Crystal  Symmetry  Case  Theory  Frequency below which heat is carried (50%) [cm-1]  Frequency below which heat is carried (90%) [cm-1]
CsH₂AsO₄ (CDA)  Fdd2, no. 43  temperature: 300 K  DFT (r2SCAN)  32  308
BaNbSbO₆  P3̄1c, no. 163  temperature: 300 K  DFT (r2SCAN)  57  266
marcasite iron disulphide  Pnnm, no. 58  temperature: 600 K  DFT (r2SCAN)  191  297
In7S10  R32  at 300 K  r2SCAN+rVV10  21  43
BSeF  R3m, no. 160  temperature: 600 K  r2SCAN+rVV10  70  150
SrAuF₄  I4/mcm, no. 140  temperature: 300 K  DFT (r2SCAN)  39  121
ordered ZnSn₀.₅Ge₀.₅P₂  I4̄, no. 82  temperature: 600 K  DFT (r2SCAN)  53  91
NiInCr₄S₈  F4̄3m, no. 216  temperature: 300 K  DFT (r2SCAN)  53  155
Gd3GaO6  Cmc21  at 600 K  DFT (r2SCAN)  51  145
SrGa₂Te₂Se₂  Cccm, no. 66  temperature: 600 K  r2SCAN+rVV10  36  104
ordered Hg₀.₁₂₅Cd₀.₈₇₅Te  F4̄3m, no. 216  temperature: 300 K  r2SCAN+rVV10  27  63
Sr₂GdSbO₆  P2₁/c, no. 14  temperature: 300 K  DFT (r2SCAN)  56  168
RbUO₃Cl  P2₁/m, no. 11  temperature: 300 K  DFT (r2SCAN)  58  496
MgGaAlO₄  P4₁22, no. 91  temperature: 600 K  DFT (r2SCAN)  88  157
Ba₂AuAs  Fm3̄m, no. 225  temperature: 300 K  r2SCAN+rVV10  56  99
SrSc4Si5O17  P21/m  at 600 K  DFT (r2SCAN)  63  326
SrLaZnRuO₆  Pc, no. 7  temperature: 300 K  DFT (r2SCAN)  50  175
BiCrTeO₆  P3̄1c, no. 163  temperature: 300 K  r2SCAN+U  67  318
MgZr2O5  Cmcm  at 600 K  DFT (r2SCAN)  60  243
MnScIrO₆  P3̄1c, no. 163  temperature: 600 K  r2SCAN+U  85  247
Ni₂In₃  P3̄m1, no. 164  temperature: 600 K  DFT (r2SCAN)  57  138
olivine-type Mg₂GeS₄  -  temperature: 300 K  DFT (r2SCAN)  58  131
Ba₂MnTiO₆  R3̄m, no. 166  temperature: 600 K  r2SCAN+U  63  278
Ba₂CoNbO₆  I4/mmm, no. 139  temperature: 300 K  r2SCAN+U  91  260